Simulation summary

Task: estimate the DFT-r2SCAN result for the 193Ir Mössbauer spectrum of La2IrPd3Ge4 in P-4m2.
Answer: isomer shift against Ir metal (Ir) -0.14 mm/s

Task: estimate the DFT-r2SCAN result for Mg2VPd9 in P4/mmm.
Answer: plasma frequency 3.43 eV, rms Fermi velocity 2.90 ×10⁵ m/s, resistivity times mean free path 14.3 ×10⁻¹⁶ Ω m², lowest plasma frequency 2.23 eV, highest plasma frequency 3.90 eV and resistivity times mean free path along best axis 11.6 ×10⁻¹⁶ Ω m²

Task: estimate the DFT-r2SCAN result for Ca3Rh2Ge3O12 garnet.
Answer: gap slope with pressure 17.8 meV/GPa, calculated gap slope with log volume -2.60 eV, calculated least direct gap slope with log volume -2.52 eV and hydrostatic bulk modulus 146 GPa

Q: What does r2SCAN+rVV10 give for BaCaMnTe3 in Pnma?
A: The magnetic moment is 0.0 μB per atom.